DFT results

At the HSE06 level, Ba₂OSe in P4/nmm, no. 129 shows a calculated smallest direct gap of 3.03 eV and a calculated band gap with SOC of 2.97 eV.